First-principles data

HSE06 hybrid DFT predicts that Sr₃MgNb₂O₉ in P3̄m1 has a calculated VBM–CBM gap of 4.19 eV.

GW (G0W0 from PBEsol) gives rutile TiO2 in P42/mnm (-0.5% biaxial strain in the (001) plane) a calculated VBM–CBM gap of 3.26 eV. In experiments on unstrained TiO2 (rutile, P42/mnm), the band gap is 3.05 eV (298 K).

PBE0 predicts that Ge3Si in P-3m1 (+2% biaxial strain in the (11-20) plane) (remark: doubtful: the step to a band edge, which was taken from another method's bands, may not hold here) has a calculated VBM–CBM gap of 0.00 eV.

HSE06@PBE gives GeBi₂Sb₂Te₇ in P3m1 (remark: doubtful: the step to a band edge, which was taken from another method's bands, may not hold here) a calculated VBM–CBM gap of 0.45 eV.

vdW-DF-cx gives low quartz (SiO₂) (+2.4% biaxial strain in the (10-10) plane, other dimensions held) a calculated VBM–CBM gap of 5.67 eV. When unstrained SiO2 (α-quartz, P3121) is measured, the band gap is 8.9 eV.

r2SCAN meta-GGA predicts that RbNaH2O2 in Pm (-1% uniaxial strain along [001]) has a calculated VBM–CBM gap of 3.17 eV.

DFT (PBEsol) predicts that ordered Mg₀.₅Cd₀.₅Se₀.₂₅Te₀.₇₅ in Cm (+1.6% uniaxial strain along [001], other dimensions held) has a calculated VBM–CBM gap of 1.18 eV.

GW (G0W0 from PBE) predicts that ordered Hg₀.₅Zn₀.₅Te in P4̄m2 has a calculated VBM–CBM gap of 0.68 eV.